DFT-r2SCAN predicts that tetragonal barium tin oxide (Ba3SnO4) (I4/mmm, No. 139) (remark: without LO-TO splitting) has a top zone-centre optical mode of 495 cm⁻¹.
TM predicts that hexagonal In-Bi compound InBi (P63mc, No. 186) has an electronic density of states near the Fermi level (within about 0.2 eV) of 0.053 states/eV per atom and an energy per atom referenced to the P4/nmm structure of 177.6 meV per atom.
DFT-PBEsol gives NaHClBr (Cm) (+1.5% biaxial strain in the (100) plane) a strain energy of 0.263 meV per atom and a mean in-plane stress σ_∥ (positive = tensile) of 0.137 GPa.
PET-OMat-S (machine-learned potential) gives cubic K-Sr-Mg-In compound KSrMgIn (F-43m, No. 216) a ΔE_f of 0.01 eV per atom.
rVV10 gives BaTaNbO6 (Cm) a theoretical minimum direct band gap of 3.727 eV.
DFT (LDA) predicts that hexagonal Mg-Sc-Zn-Al compound Mg3Sc3Zn2Al (P-62m, No. 189) has a ΔE_f of -0.21 eV per atom.
DFT (LDA) predicts that trigonal vanadium chromium sulfide (V2CrS6) (P-31m, No. 162) has a magnetic moment per atom of 0.15 μB per atom.
r2SCAN+SOC gives rhombohedral TaZrCN (R3m, No. 160) a ΔE_f of -1.26 eV per atom.